crystal, space group, functional, remark, result
CaTa2O(P4O13)(P2O7), C2/m, r²SCAN with HSE06 band edges, -, p-type doping limit above the VBM 1.93 eV
Zr5Ti7O24, Pc, r²SCAN with HSE06 band edges, only lower bounds, p-type doping limit above the VBM 1.81 eV
Ag2InAlO4, P-3m1, r²SCAN with HSE06 band edges, only lower bounds, p-type doping limit above the VBM -0.53 eV; n-type doping limit below the CBM 0.31 eV
GaAlF6, R-3, r²SCAN with HSE06 band edges, only lower bounds, p-type doping limit above the VBM 0.26 eV; n-type doping limit below the CBM 0.03 eV